Q: What does AM05 give for CoAu (P4/nmm)?
A: The average DOS within approximately ±0.2 eV of the Fermi level is 0.810 states/eV per atom, the mean Fermi speed is 3.355 10⁵ m/s, the spin polarisation in the vicinity of the Fermi level is -62.64 % and the largest atomic spin magnetic moment is 1.661 μ_B.